Computed values

## orthorhombic PdSe2 [Pbca], neutral Se-on-Pd antisite, 24-atom cell
DFT-r2SCAN results
remark: doubtful: the average over energy may be far from the value at the Fermi level itself, and can even change the other way
density of states within about 0.4 eV of the Fermi level: 0.546 states/eV per atom

## In2NAs [Pmn2_1, #31]
PET-OMat-S+D3(BJ) (machine-learned potential) results
formation energy: 0.0 eV/atom

## ordered Sc0.75In0.25N [R-3m, #166], neutral interstitial Li atom (Li_i), cell size N_atoms = 32
DFT-PBEsol results
largest shift of a host atom: 0.313 Å

## ReSTe [I-4m2, #119], Re-site In (In_Re), substituted fraction x = 1/8
revPBE results
remark: doubtful: the moment doesn't fit the electron count, so bands are partly filled on this k-mesh
net spin moment of the cell: 0.777 μB
largest spin moment on one atom: 0.309 μB